Calculated properties

a shorted capacitor of polar (Pca21) ZrO2 (001) between W(110) electrodes, 8 cation planes thick, bcc W strained to fit the film, abrupt single-domain model, polarization counted from cubic fluorite, with 1 O removed for each outermost cation at its top interface, polarized away from the top interface by RPBE on r²SCAN+rVV10 geometries (remark: not checked against measurements) -> electric field across the film thickness (negative when opposing the polarisation) 3.4 MV/cm
Mo/o-ZrO2/Mo stack in short circuit ((001)-oriented Pca2_1 film, (110)-oriented metal), 8 cation planes thick, bcc Mo strained to fit the film, abrupt single-domain model, polarization counted from cubic fluorite, with 1/2 H added for each outermost cation at its top interface, polarized toward the top interface by RPBE on r²SCAN+rVV10 geometries (remark: not checked against measurements) -> electric field across the film thickness (negative when opposing the polarisation) -0.4 MV/cm
Cr/o-Hf0.5Zr0.5O2/Cr stack in short circuit ((001)-oriented Pca2_1 film, (110)-oriented metal), tFE = 8 cation layers, cation-ordered, Cr (bcc) strained to the FE, abrupt interfaces, single domain, P referenced to Fm-3m fluorite by PBEsol on r²SCAN+rVV10 geometries (remark: not checked against measurements; the electrode is strained by up to 5.4%) -> electric field across the film thickness (negative when opposing the polarisation) 1.6 MV/cm
(001)-oriented polar orthorhombic Hf0.5Zr0.5O2 (space group Pca2_1) between short-circuited titanium-terminated TiN(111) electrodes, 8 cation planes thick, ordered alloy, rock-salt TiN strained to fit the film, abrupt single-domain model, polarization counted from cubic fluorite, with Hf in place of all the outermost cations at its top interface, polarized away from the top interface by TASK on r²SCAN+rVV10 geometries (remark: not checked against measurements; the film became distorted at an interface) -> electric field across the film thickness (negative when opposing the polarisation) -3.1 MV/cm
a shorted capacitor of tetragonal (P4mm) BaTiO3 (001) between Pt(001) electrodes, 25 cation planes thick, ending in BaO, fcc Pt strained to fit the film, abrupt single-domain model by LDA on r²SCAN+rVV10 geometries (remark: not checked against measurements) -> electric field across the film thickness (negative when opposing the polarisation) 0.8 MV/cm
shorted PbZr0.5Ti0.5O3-based FeCAP (P4mm phase, (001) orientation) with Rh(001) electrodes, 16 cation planes thick, ending in (Zr,Ti)O2 below and PbO above, ordered alloy, fcc Rh strained to fit the film, single domain, polarized toward the top interface by PBEsol on r²SCAN+rVV10 geometries (remark: not checked against measurements; the electrode is strained by up to 6.0%) -> electric field across the film thickness (negative when opposing the polarisation) -0.7 MV/cm
a shorted capacitor of tetragonal (P4mm) KNbO3 (001) between Au(001) electrodes, 16 cation planes thick, ending in NbO2 below and KO above, fcc Au strained to fit the film, abrupt single-domain model, polarized toward the top interface by RPBE on r²SCAN+rVV10 geometries (remark: not checked against measurements; sensitive to the k-mesh; a band edge is near the Fermi level in r2SCAN+rVV10, so carriers may spill into the film) -> electric field across the film thickness (negative when opposing the polarisation) 3.6 MV/cm
a shorted capacitor of wurtzite Al0.67Sc0.33N (0001) between W(110) electrodes, 8 cation planes thick, ordered alloy with zigzag chains of the rarer cation, bcc W strained to fit the film, abrupt single-domain model, with 1/3 N added for each outermost cation at its top interface, polarized toward the top interface by PBEsol on r²SCAN+rVV10 geometries (remark: not checked against measurements) -> electric field across the film thickness (negative when opposing the polarisation) 3.4 MV/cm
a shorted capacitor of polar (Pca21) HfO2 (001) between Ti-ended TiN(111) electrodes, 8 cation planes thick, rock-salt TiN strained to fit the film, abrupt single-domain model, polarization counted from cubic fluorite, with 1/2 F added for each outermost cation at its top interface, polarized away from the top interface by r²SCAN+rVV10 (remark: not checked against measurements) -> electric field across the film thickness (negative when opposing the polarisation) -0.3 MV/cm
a shorted capacitor of wurtzite Al0.67Sc0.33N (0001) between Ru(0001) electrodes, 8 cation planes thick, ordered alloy with zigzag chains of the rarer cation, hcp Ru strained to fit the film, abrupt single-domain model, with 1/3 N removed for each outermost cation at its top interface, polarized away from the top interface by TASK on r²SCAN+rVV10 geometries (remark: not checked against measurements) -> electric field across the film thickness (negative when opposing the polarisation) 2.8 MV/cm
wurtzite Al0.67Sc0.33N(0001) film sandwiched between two Pt(111) electrodes under short-circuit boundary conditions, 8 cation planes thick, ordered alloy (minority cations in zigzag chains), epitaxially strained fcc Pt, ideally abrupt interfaces, single polar domain, W as the top electrode's first atomic plane, P up, toward the top interface by r²SCAN+rVV10 (remark: not checked against measurements; an electrode reconstructed) -> electric field across the film thickness (negative when opposing the polarisation) -1.6 MV/cm
Al/o-Hf0.5Zr0.5O2/Al stack in short circuit ((001)-oriented Pca2_1 film, (110)-oriented metal), 8-cation-layer film, cation-ordered, fcc Al electrodes strained to the film's lattice, monodomain, sharp interfaces, polarization referenced to the cubic fluorite phase by TASK on r²SCAN+rVV10 geometries (remark: not checked against measurements; the electrode is strained by up to 6.9%; an electrode reconstructed) -> electric field across the film thickness (negative when opposing the polarisation) 2.5 MV/cm
a shorted capacitor of polar (Pca21) Hf0.5Zr0.5O2 (111) between Ru(0001) electrodes, 6 cation planes thick, ordered alloy, hcp Ru strained to fit the film, single domain, polarization counted from cubic fluorite, with Ga in place of all the outermost cations and 1/2 O removed for each outermost cation at its top interface, polarized toward the top interface by LDA on r²SCAN+rVV10 geometries (remark: not checked against measurements; an interface reacted) -> electric field across the film thickness (negative when opposing the polarisation) 5.4 MV/cm
shorted PbZr0.5Ti0.5O3-based FeCAP (P4mm phase, (001) orientation) with Ir(001) electrodes, 16 cation planes thick, ending in (Zr,Ti)O2 below and PbO above, ordered alloy, fcc Ir strained to fit the film, abrupt single-domain model, polarized away from the top interface by PBEsol on r²SCAN+rVV10 geometries (remark: not checked against measurements; a band edge is near the Fermi level in r2SCAN+rVV10, so carriers may spill into the film) -> electric field across the film thickness (negative when opposing the polarisation) -3.7 MV/cm
a shorted capacitor of polar (Pca21) Hf0.5Zr0.5O2 (001) on Ti-ended TiN(111) and under Al(111), 8 cation planes thick, ordered alloy, rock-salt TiN and fcc Al strained to fit the film, abrupt single-domain model, polarization counted from cubic fluorite, polarized toward the top interface by RPBE on r²SCAN+rVV10 geometries (remark: not checked against measurements; the top electrode is strained by up to 6.9%; an electrode reconstructed) -> electric field across the film thickness (negative when opposing the polarisation) 3.8 MV/cm
wurtzite Al0.75Y0.25N(0001) film sandwiched between two W(110) electrodes under short-circuit boundary conditions, 8-cation-plane film, ordering with zigzag chains of the rarer cation, bcc W electrodes strained to the film lattice, single-domain polarization by PBEsol on r²SCAN+rVV10 geometries (remark: not checked against measurements; the electrode is strained by up to 5.4%; an interface reacted) -> electric field across the film thickness (negative when opposing the polarisation) 4.3 MV/cm